r²SCAN+D3(BJ)-ATM run on Rh₆NbHf (space group P4/mmm), neutral Nb(Rh) defect (site 2 of 2), 32-atom cell, from the pure elements finished: defect formation enthalpy ΔH_f = 0.87 eV
r²SCAN run on Ga₆InSb₇ (space group P1), neutral Vac(Ga) defect (site 1 of 6), 28-atom cell, from the pure elements finished: defect formation enthalpy ΔH_f = 2.38 eV
GGA-PBEsol run on Ge₅Si₅C₂ (space group P1), neutral Liᵢ defect, 48-atom cell, from the pure elements (remark: doubtful: a reported test of magnetic order or of stability may not show what is said of it) finished: defect formation enthalpy ΔH_f = -0.98 eV
LAK run on Bi₂CaO₆ (space group P3̄1m), neutral Vac(Bi) defect, 27-atom cell, from the pure elements (remark: doubtful: it includes the strain energy of another functional's geometry) finished: defect formation enthalpy ΔH_f = 7.13 eV
vdW-DF-cx run on IrSr₅Ba₄ (space group I4/mmm), neutral Irᵢ defect, 30-atom cell, from the pure elements (remark: doubtful: it includes the strain energy of another functional's geometry) finished: defect formation enthalpy ΔH_f = -0.06 eV
MS1 run on CdPbSTe (space group Pmm2), neutral Vac(S) defect (next to 2 Cd and 4 Pb), 32-atom cell, from the pure elements (remark: doubtful: it includes the strain energy of another functional's geometry) finished: defect formation enthalpy ΔH_f = 1.47 eV
r²SCAN+rVV10 run on ferric phosphate (space group P1̄), neutral Vac(Fe) defect, 36-atom cell, from the pure elements (remark: doubtful: it includes the strain energy of another functional's geometry) finished: defect formation enthalpy ΔH_f = 9.23 eV
r²SCAN+SOC run on BiGaZn (space group F4̄3m), neutral Hᵢ defect, 24-atom cell, from the pure elements (remark: doubtful: it includes the strain energy of another functional's geometry) finished: defect formation enthalpy ΔH_f = 0.84 eV
BEEF-vdW run on NaN3 (space group R-3m), neutral Na vacancy, 32-atom cell, N-rich (remark: doubtful: it includes the strain energy of another functional's geometry) finished: defect formation enthalpy ΔH_f = 3.49 eV
PET-OMat-S (machine-learned potential) run on SnPtNb₁₄ (space group Cmmm), neutral Pt(Nb) defect (site 2 of 6), 32-atom cell, from the pure elements finished: defect formation enthalpy ΔH_f = -1.44 eV
r²SCAN run on TaVC₂ (space group P4mm), neutral vanadium antisite on the tantalum site (site 2 of 3), 48-atom cell, from the pure elements finished: defect formation enthalpy ΔH_f = 0.28 eV
HSE run on Sn₃Ge₅ (space group P4̄m2), neutral Vac(Ge) defect (next to 4 Sn), 32-atom cell, Sn-rich (remark: doubtful: it includes the strain energy of another functional's geometry) finished: defect formation enthalpy ΔH_f = 2.22 eV
SG4 run on Sr2In7Ge (space group P-4m2), neutral In vacancy (site 3 of 5), 30-atom cell, from the pure elements (remark: doubtful: it includes the strain energy of another functional's geometry) finished: defect formation enthalpy ΔH_f = 0.14 eV
GGA-PBEsol run on LaHfRh2 (space group P4/mmm), neutral Hf vacancy, 32-atom cell, from the pure elements finished: defect formation enthalpy ΔH_f = 3.78 eV
PET-OMAD-S (machine-learned potential) run on In₅Pd₁₁ (space group P2/m), neutral Vac(Pd) defect (site 6 of 7), 32-atom cell, In-rich finished: defect formation enthalpy ΔH_f = 0.59 eV
PET-MAD-S 1.6 (machine-learned potential) run on Y₅C (space group R3̄m), neutral Vac(C) defect, 24-atom cell, Y-rich finished: defect formation enthalpy ΔH_f = 0.41 eV
HSE run on Cu2ZnGeS2Se2 (space group Fmm2), neutral S vacancy, 32-atom cell, from the pure elements (remark: doubtful: it includes the strain energy of another functional's geometry) finished: defect formation enthalpy ΔH_f = 2.28 eV
HSE run on Rb2SeF4Br2 (space group I4/mmm), neutral Se interstitial, 36-atom cell, from the pure elements (remark: doubtful) finished: defect formation enthalpy ΔH_f = 1.02 eV
MS1 run on BiPdMg₂ (space group P4/mmm), neutral Vac(Pd) defect, 32-atom cell, from the pure elements (remark: doubtful: it includes the strain energy of another functional's geometry) finished: defect formation enthalpy ΔH_f = 1.65 eV
GGA-PBEsol run on Ba2MnPt3Sn4 (space group P-4m2), neutral Mn-on-Pt antisite (5-fold site), 30-atom cell, from the pure elements finished: defect formation enthalpy ΔH_f = 2.09 eV
SevenNet-0 (machine-learned potential) run on Ta2Fe3Sn (space group P63/mmc), neutral Ta-on-Sn antisite, 36-atom cell, from the pure elements finished: defect formation enthalpy ΔH_f = -0.30 eV
PET-OMat-S (machine-learned potential) run on MgCuAs (space group P3m1), neutral Cu vacancy (10-fold site), 54-atom cell, from the pure elements finished: defect formation enthalpy ΔH_f = -0.11 eV
r²SCAN+rVV10 run on SnNi₄Y₂Ge₃ (space group P4̄m2), neutral Ge(Ni) defect (site 2 of 3), 30-atom cell, from the pure elements (remark: doubtful) finished: defect formation enthalpy ΔH_f = 0.94 eV
SevenNet-l3i5 (machine-learned potential) run on Pd₅Te (space group Cmmm), neutral Vac(Pd) defect (site 1 of 3), 36-atom cell, Pd-rich finished: defect formation enthalpy ΔH_f = 0.20 eV
vdW-DF-cx run on AlGa₃Ir₄ (space group P4/mmm), neutral Al(Ga) defect (site 2 of 2), 32-atom cell, from the pure elements (remark: doubtful: it includes the strain energy of another functional's geometry) finished: defect formation enthalpy ΔH_f = -1.13 eV
GGA-PBEsol run on Sc₄CSe₃ (space group Cmmm), neutral Seᵢ defect, 32-atom cell, from the pure elements finished: defect formation enthalpy ΔH_f = 1.95 eV
HSE run on Pb₂CsF₅ (space group I4/mmm), neutral Vac(Pb) defect, 32-atom cell, from the pure elements finished: defect formation enthalpy ΔH_f = 3.88 eV
LDA run on BiSnAg₂Au₂ (space group I4mm), neutral Vac(Bi) defect, 30-atom cell, from the pure elements (remark: doubtful: it includes the strain energy of another functional's geometry) finished: defect formation enthalpy ΔH_f = 2.00 eV
GGA-PBEsol run on Sn₃Zr₅Si (space group P6₃/mcm), neutral Vac(Sn) defect, 36-atom cell, from the pure elements finished: defect formation enthalpy ΔH_f = 4.05 eV
LDA run on Ge₆SnSe₈, neutral Vac(Se) defect (next to 2 Ge and 1 Sn) in a sheet, 30-atom cell, from the pure elements (remark: doubtful: it includes the strain energy of another functional's geometry) finished: defect formation enthalpy ΔH_f = 1.36 eV
r²SCAN+D3(BJ)-ATM run on Na2AgTlF6 (space group R3), neutral Na vacancy (site 2 of 2), 30-atom cell, from the pure elements finished: defect formation enthalpy ΔH_f = 4.99 eV
PET-OMAD-S (machine-learned potential) run on Cu3Al (space group P63/mmc), neutral Cu vacancy, 24-atom cell, Al-rich finished: defect formation enthalpy ΔH_f = 0.71 eV